Calculated properties

When near-interface Zn_Hf in an a-HfO2/a-InGaZn4O7 stack (z = 1.0 Å into a-HfO2 (z = 0 at interface 2), bonding neighbors: 7 O) is calculated with r2SCAN meta-GGA (remark: one site in one model; a metastable level in HSE06; includes a wider rearrangement of the stack; involves a charge at which the stack's own anions bond to each other; the same calculation in HSE06 missed its lab check), the thermodynamic charge-state transition energy (+1/0) measured from the valence band top of amorphous InGaZn4O7 is 0.44 eV.